Calculated properties

r²SCAN gives the fcc Ir(111) junction with an F areal density of 6.9 × 10¹⁸ m⁻² between the two Ir leads (bottom layer named first, in-plane close-packed rows parallel, upper lead aligned with lower lead) (remark: this method missed its lab check; an idealized interface; a lower structure may exist) a work of separation at the weakest cut of 2.55 J m⁻².

r²SCAN predicts that the Σ5(740)/(810)[001] asymmetric tilt GB in fcc Rh (remark: not checked against measurements) has a separation energy of 3.95 J m⁻².